Calculated properties

| Compound | Symmetry | Theory | Result |
|---|---|---|---|
| rhombohedral GaZn$_2$Ba$_4$ | R-3m, #166 | r²SCAN | site moments (Zn) 0.16 μB; site moments (Ga) -0.19 μB |
| La3Co | Pnma | r²SCAN | site moments (Co) 0.08 μB |
| Rb2Ce2TiS6 | C2/m | r2SCAN+rVV10 | site moments (Ce) 0.92 μB; site moments (Ti) 0.14 μB |
| rhombohedral Co$_9$Ti$_2$Zr | R-3m, #166 | r²SCAN | site moments (Zr) -0.40 μB; site moments (Ti) -0.85 μB |
| trigonal Na$_3$CaB$_2$O$_6$ | P-3m1, #164 | r²SCAN | site moments (O) 0.12 μB |
| monoclinic Nb$_2$TiTe$_6$ | C2/m, #12 | r2SCAN+rVV10 | site moments (Ti) 0.07 μB; site moments (Nb) 0.42 μB |
| tetragonal ZnNiCoV | P4mm, #99 | r²SCAN | site moments (V) 0.48 μB; site moments (Co) 1.32 μB; site moments (Ni) 0.39 μB |
| Eu2CuGe4O12 | P-1 | r²SCAN | site moments (Eu) 5.95 μB; site moments (Cu) 0.67 μB |
| monoclinic Y$_3$La$_2$Si$_4$ | P2$_1$/c, #14 | r²SCAN | site moments (La) 0.09 μB |
| orthorhombic Pu$_2$NiCaN$_4$ | Cmcm, #63 | r²SCAN | site moments (Ni) -0.97 μB; site moments (Pu) 3.42 μB |
| EuYbInS4 | Pnma | r2SCAN+rVV10 | site moments (Eu) 6.54 μB; site moments (Yb) -0.56 μB |
| monoclinic TiCe$_2$K$_2$S$_6$ | C2/m, #12 | r2SCAN+rVV10 | site moments (Ce) 0.91 μB; site moments (Ti) 0.16 μB |
| rhombohedral W$_3$MnCs$_2$O$_{12}$ | R-3m, #166 | r2SCAN+U | site moments (Mn) 2.53 μB |
| Ni5Al | Cmmm | r²SCAN | site moments (Al) -0.04 μB |
| ScCrAs2 | R-3m | r²SCAN | site moments (Sc) -0.05 μB; site moments (Cr) 2.96 μB; site moments (As) -0.09 μB |
| tetragonal AuPd$_6$Rh | P4/mmm, #123 | r²SCAN | site moments (Rh) 1.37 μB; site moments (Au) 0.05 μB |
| CaSnRuO6 | P-31c | r²SCAN | site moments (Ru) 1.12 μB; site moments (O) 0.06 μB |
| cubic Nb$_3$CrBa$_4$O$_{12}$ | Im-3m, #229 | r2SCAN+U | site moments (Cr) 2.36 μB; site moments (Nb) -0.29 μB |
| monoclinic NpBa$_2$Na$_3$O$_6$ | C2/m, #12 | r2SCAN+U | site moments (Np) 1.86 μB |
| hexagonal Fe$_3$MnZr$_2$ | P6$_3$/mmc, #194 | r²SCAN | site moments (Zr) -0.81 μB; site moments (Mn) 3.05 μB; site moments (Fe) 2.48 μB |
| ZnAlF6 | R-3 | r²SCAN | site moments (Zn) 0.23 μB; site moments (F) 0.13 μB |
| trigonal TcNaCsF$_6$ | P-31c, #163 | r²SCAN | site moments (Tc) 1.74 μB; site moments (F) 0.07 μB |
| monoclinic TiCaCsCl$_6$ | C2, #5 | r2SCAN+U+rVV10 | site moments (Ti) 0.84 μB |
| orthorhombic CrAgLi$_4$Cl$_8$ | Cmmm, #65 | r2SCAN+U | site moments (Cr) 2.76 μB |